r2SCAN meta-GGA gives orthorhombic V2W3O12 (Cmm2) (remark: the magnetic order is undecided) a net magnetic moment μ of 0.00 μB per atom.

r2SCAN meta-GGA predicts that monoclinic LaAs2P3 (P21/m) has a net magnetic moment μ of 0.00 μB per atom.

r2SCAN meta-GGA gives orthorhombic ScTi2N (Cmmm) a net magnetic moment μ of 0.00 μB per atom.

r2SCAN meta-GGA gives rhombohedral Fe4Si (R-3m) a net magnetic moment μ of 1.94 μB per atom.

r2SCAN meta-GGA predicts that Ni7Zn4Te2 (P4mm) (remark: the magnetic order is undecided) has a net magnetic moment μ of 0.00 μB per atom.

r2SCAN meta-GGA predicts that tetragonal La11AgAl6B60 (P4/mmm) has a net magnetic moment μ of 0.00 μB per atom.

r2SCAN meta-GGA gives monoclinic K2Zr6O4N5 (C2/m) a net magnetic moment μ of 0.00 μB per atom.

r2SCAN+rVV10 gives orthorhombic LaAcN2 (Pmn21) a net magnetic moment μ of 0.00 μB per atom.

r2SCANh predicts that monoclinic Al4CO4 (P21) has a net magnetic moment μ of 0.00 μB per atom.

r2SCAN+rVV10 gives trigonal Hf20InC16Sb8 (P-3m1) a net magnetic moment μ of 0.00 μB per atom.

r2SCAN+U predicts that LiV7O16 (Pm) (remark: the magnetic order is undecided) has a net magnetic moment μ of 0.17 μB per atom.

r2SCAN+rVV10 predicts that Sr2Sb2O7 (Fd-3m) has a net magnetic moment μ of 0.00 μB per atom.

r2SCAN meta-GGA predicts that Pd2CuAg (P4/mmm) has a net magnetic moment μ of 0.00 μB per atom.

r2SCAN meta-GGA predicts that monoclinic Bi2CrSiO8 (P21/m) has a net magnetic moment μ of 0.00 μB per atom.

r2SCAN+rVV10 gives monoclinic Sc5SiSe5 (C2/m) a net magnetic moment μ of 0.00 μB per atom.

r2SCANh predicts that rhombohedral Ga13Al14Ge2As27 (R3) has a net magnetic moment μ of 0.00 μB per atom.

HSE06 hybrid DFT predicts that orthorhombic Y2SiO4Se (Pbcm) has a net magnetic moment μ of 0.00 μB per atom.

HSE06+D3 predicts that orthorhombic Zn4(SH)S3Cl (Pmn21) has a net magnetic moment μ of 0.00 μB per atom.

DFT (PBEsol) predicts that cubic Ru2VGe (Fm-3m) has a net magnetic moment μ of 0.00 μB per atom.

r2SCAN meta-GGA gives cubic Co7GeN (F-43m) a net magnetic moment μ of 1.08 μB per atom.

HSE06+D3 predicts that orthorhombic RaTe (Cmcm) has a net magnetic moment μ of 0.00 μB per atom.

r2SCAN meta-GGA gives cubic Ti3NbC3N (Pm-3m) a net magnetic moment μ of 0.00 μB per atom.

r2SCAN meta-GGA gives Gd2CrSiO8 (I-4) a net magnetic moment μ of 0.00 μB per atom.

r2SCAN meta-GGA predicts that orthorhombic K2Cu3Ni6O18 (Cmcm) (remark: the magnetic order is undecided) has a net magnetic moment μ of 0.00 μB per atom.

DFT (PBEsol) predicts that tetragonal SrPd2Bi2 (I4/mmm) has a net magnetic moment μ of 0.00 μB per atom.

r2SCAN+rVV10 predicts that tetragonal CdAu2O4 (I41/a) has a net magnetic moment μ of 0.00 μB per atom.

r2SCAN+rVV10 predicts that cubic NiFeZr4Ru3Te4 (P-43m) has a net magnetic moment μ of 0.00 μB per atom.

r2SCAN+U predicts that monoclinic CaMnP4O12 (C2/c) has a net magnetic moment μ of 0.00 μB per atom.

r2SCAN meta-GGA predicts that trigonal YCuS2 (P3m1) has a net magnetic moment μ of 0.00 μB per atom.

r2SCAN meta-GGA predicts that tetragonal Ti7Al13 (P4/mmm) (remark: the magnetic order is undecided) has a net magnetic moment μ of 0.05 μB per atom.

r2SCAN meta-GGA predicts that hexagonal Gd2TaSnC2 (P63/mmc) has a net magnetic moment μ of 0.00 μB per atom.

HSE06 hybrid DFT gives cubic Ca6MnO8 (Fm-3m) (remark: the magnetic order is undecided) a net magnetic moment μ of 0.00 μB per atom.